First-principles data

GaAs(100)-(2×2), ending in As dimers with one H each, recoil ejection of H from the surface, kick along the outward normal to the H atom, which has 1 H-As bond to the surface and is outermost, 1.28 nm² cell at 0 K | r2SCAN+rVV10 on r2SCAN geometries (remark: not checked against measurements) | unrelaxed removal energy of neutral H (all atoms fixed) 3.13 eV